Calculated properties

Compound & Symmetry & Case & Functional & Calculated band gap [eV] \\
\hline
VTe$_{3}$ & P2$_{1}$/m, monoclinic & two-dimensional (2D) nanosheet, number of layers: 2 & PBEsol+DMFT & 0.00 \\